Compound & Symmetry & Method & Result \\
\hline
monoclinic CaEuI4 & P2/m & r²SCAN+rVV10 & sizes of spin moments (with spin-orbit coupling, Eu) 6.90 μB; net spin moment (with spin-orbit coupling) 6.98 μB per formula unit \\
M-type GdTaO4 & - & DFT-r2SCAN & sizes of spin moments (with spin-orbit coupling, Gd) 6.84 μB \\
triclinic Hg2NpO4 & P-1 & r²SCAN+rVV10 & sizes of spin moments (with spin-orbit coupling, Np) 0.90 μB \\
tetragonal GaCrSnO6 & P42nm & DFT-r2SCAN & sizes of spin moments (with spin-orbit coupling, Cr) 1.02 μB \\
rhombohedral Li2TcI6 & R-3 & r²SCAN+rVV10 & sizes of spin moments (with spin-orbit coupling, Tc) 2.33 μB \\
cubic GdNi4Au & F-43m & DFT-r2SCAN & sizes of spin moments (with spin-orbit coupling, Gd) 7.06 μB; sizes of spin moments (with spin-orbit coupling, Ni) 0.48 μB; net spin moment (with spin-orbit coupling) 5.51 μB per formula unit \\
L12 MnPt3 & Pm-3m & DFT-r2SCAN & sizes of spin moments (with spin-orbit coupling, Mn) 4.04 μB; sizes of spin moments (with spin-orbit coupling, Pt) 0.19 μB; net spin moment (with spin-orbit coupling) 4.54 μB per formula unit \\